| formula | space group | case | functional | remark | result |
|---|---|---|---|---|---|
| (110) Ti5NiGa4 surface | P4/mmm | film 3.9 angstroms in thickness | r2SCAN+rVV10 | - | spin polarisation near the Fermi level 6.88 %; largest single-site spin moment (m_max) 0.930 Bohr magnetons |
| NbNi8 | - | slab model of the (100) surface, slab thickness ca. 11 Å, Miller indices {110} referred to the underlying cubic lattice | DFT (LDA) | doubtful: the smearing may have much effect on the result | spin polarisation near the Fermi level -27.08 %; largest single-site spin moment (m_max) 0.445 Bohr magnetons |
| HfZrCoSi2 | C2/m | neutral Co-on-Hf antisite, 30-atom cell | DFT-r2SCAN | - | spin polarisation near the Fermi level -3.14 %; net spin magnetisation per cell 5.988 Bohr magnetons; largest single-site spin moment (m_max) 1.733 Bohr magnetons |
| (110) MnPd3Ga2 surface | P4/mmm | film 6.6 angstroms in thickness | DFT-r2SCAN | - | spin polarisation near the Fermi level -9.57 %; largest single-site spin moment (m_max) 4.412 Bohr magnetons |
| Fe11Si5 | Pm-3m | Sb substituting for Si (site 2 of 3), 1 in 10 | optB86b-vdW | doubtful: the average over energy may be far from the value at the Fermi level itself, and can even change the other way | spin polarisation near the Fermi level 31.43 % |
| LaMnOTe2 | C2/m | Sb-for-Te substitution (3-fold site), on 1 of 12 sublattice sites | DFT-PBEsol | not the ground state; doubtful: the average over energy may be far from the value at the Fermi level itself, and can even change the other way | spin polarisation near the Fermi level 5.98 % |
| InCrFBr2 | P4/mmm | neutral In-on-Cr antisite defect, 30-atom supercell | r2SCAN+rVV10 | doubtful | spin polarisation near the Fermi level 64.16 % |
| ScCoCuIn | F-43m | neutral Cu vacancy, 32-atom cell | DFT-PBEsol | doubtful: the cells may be in different spin or electronic states, so their differences needn't come from the stated change | spin polarisation near the Fermi level -0.43 %; net spin magnetisation per cell 0.547 Bohr magnetons; largest single-site spin moment (m_max) 1.139 Bohr magnetons |
| FePdP | P4/nmm | As substituting for P, 1 in 8 | DFT-r2SCAN | - | spin polarisation near the Fermi level -56.71 %; net spin magnetisation per cell 7.577 Bohr magnetons; largest single-site spin moment (m_max) 1.501 Bohr magnetons |
| (10-10) Li3NdBi2 surface | P-3m1 | film 4.0 angstroms in thickness | rMS-RPBEl | doubtful | spin polarisation near the Fermi level 79.76 % |
| Co4ZnGa3 | R-3m | (11-20) surface, 4.0 Å film | DFT-HSE06 | - | spin polarisation near the Fermi level 21.06 %; largest single-site spin moment (m_max) 1.981 Bohr magnetons |
| IrCoPbO6 | P312 | neutral Co interstitial, 27-atom cell | r2SCAN+rVV10 | - | spin polarisation near the Fermi level -1.36 %; net spin magnetisation per cell 4.072 Bohr magnetons; largest single-site spin moment (m_max) 0.607 Bohr magnetons |
| Ru2CoAl3 | I4/mmm | Fe-for-Co substitution, doped with 25% iron | DFT-PBEsol | - | spin polarisation near the Fermi level -17.20 %; net spin magnetisation per cell 2.171 Bohr magnetons; largest single-site spin moment (m_max) 1.669 Bohr magnetons |
| NiAl2O4 | Fd-3m | Sn-for-Al substitution, on 1 of 16 sublattice sites | DFT-r2SCAN | - | spin polarisation near the Fermi level -100 %; net spin magnetisation per cell 15 Bohr magnetons |
| Ruddlesden–Popper Sr3V2O7 | - | As-for-O substitution (site 2 of 3), on 1 of 28 sublattice sites | r2SCAN+D3(BJ) | - | spin polarisation near the Fermi level 87.87 %; net spin magnetisation per cell 6.977 Bohr magnetons; largest single-site spin moment (m_max) 1.023 Bohr magnetons |
| SnMoO4 | I4_1md | W-for-Mo substitution, on 1 of 4 sublattice sites | DFT-r2SCAN | not the ground state; doubtful | spin polarisation near the Fermi level 94.66 %; net spin magnetisation per cell 8 Bohr magnetons |
| Pd7Au | Fm-3m | Co substituting for Pd (next to 2 Au and 10 Pd), 14.3% Co | r2SCAN-L | doubtful | spin polarisation near the Fermi level -31.91 %; net spin magnetisation per cell 4.008 Bohr magnetons |
| CoAu2In2 | P3m1 | Li-for-Au substitution (11-fold site), on 1 of 12 sublattice sites | DFT-HSE06 | doubtful | spin polarisation near the Fermi level -15.14 %; net spin magnetisation per cell 11.65 Bohr magnetons |
| FeCo4Ga3 | P4/mmm | - | DFT-r2SCAN | doubtful | spin polarisation near the Fermi level 24.84 % |
| Gd3GaO | Pm-3m | - | r2SCAN-L | - | spin polarisation near the Fermi level -52.31 %; largest single-site spin moment (m_max) 6.797 Bohr magnetons |
| TiCo2Pt | P4_2/mmc | neutral H interstitial, 32-atom supercell | DFT-PBEsol | doubtful: the run may have ended in a false, metastable or unconverged electronic or spin state | spin polarisation near the Fermi level -29.53 % |
| CrCu8 | I4/mmm | (001) surface, 3.6 Å film | DFT-PBEsol | doubtful | spin polarisation near the Fermi level -34.77 % |
| Sr3TiFe2O9 | P-3m1 | Ni substituting for Fe, 1 in 6 | DFT-r2SCAN | doubtful | spin polarisation near the Fermi level 62.32 % |
| UNi4In | F-43m | Pb-for-In substitution, on 1 of 4 sublattice sites | DFT-r2SCAN | doubtful: the cells may be in different spin or electronic states, so their differences needn't come from the stated change | spin polarisation near the Fermi level 46.36 %; net spin magnetisation per cell 1.679 Bohr magnetons |